crystal  case  theory  remark  result
GaN (gallium(III) nitride)  F–Zn complex (F_i–Zn_Ga), charge 0, atom: N with 1 F at 1.53 Å and 3 Ga at 1.94 to 2.00 Å, 1.5 Å from the defect  HSE06 ΔSCF on r²SCAN geometries  such values missed their lab check  core-level N 1s binding-energy shift (relative to the perfect crystal) 2.26 eV
AlN (aluminum nitride)  vacancy–Ga complex (VAl–GaAl), total spin moment of 2 μB in the -1 charge state and 1 μB in the -2 charge state  r2SCAN meta-GGA  such barriers missed their lab check, and real ones can be far lower  Marcus capture barrier (hole capture at charge -2) 0.97 eV